h-boron nitride, complex of Be on the B site and Be on the B site, at the measured lattice, charge -1, spin 1/2, about C2 symmetry, nucleus: B with 3 N at 1.42 to 1.45 Å, 3.13 Å from the atom with the most spin by hybrid DFT (HSE06) (remark: in a test radical the isotropic part was over 25% off the all-electron value) => isotropic ¹¹B hyperfine coupling constant -0.76 MHz, axial part b of the boron-11 hyperfine tensor (where A∥ = a + 2b) -0.49 MHz